Computed values

Task: estimate the r²SCAN + T-matrix and Boltzmann transport result for the C(Si) defect in zinc-blende Ge0.5Si0.5 (ordered structure, neutral charge state, defect concentration 1×10²⁰ cm⁻³) (remark: this method missed its lab check; the real, disordered material conducts heat much less well).
Answer: mean phonon-defect scattering rate at 0.5 THz (force-constant perturbation only) 0.0010 ns⁻¹, mean phonon-defect scattering rate at 1 THz (force-constant perturbation only) 0.023 ns⁻¹, mean phonon-defect scattering rate at 1.5 THz (force-constant perturbation only) 0.18 ns⁻¹, mean phonon-defect scattering rate at 2 THz (force-constant perturbation only) 1.0 ns⁻¹, mean phonon-defect scattering rate at 3 THz (force-constant perturbation only) 22 ns⁻¹ and mean phonon-defect scattering rate at 4 THz (force-constant perturbation only) 56 ns⁻¹

Task: estimate the PBEsol on rescaled r²SCAN geometries result for O at a vacancy trap site in hexagonal Ti [P6_3/mmc] (O coordinated by 5 Ti) (remark: not checked against measurements; a site further from the vacancy may bind it more).
Answer: binding energy of interstitial oxygen to the vacancy excluding ZPE (positive for attraction) -0.06 eV and vacancy trap binding energy for the oxygen interstitial (attraction positive, r2SCAN ZPVE included) -0.06 eV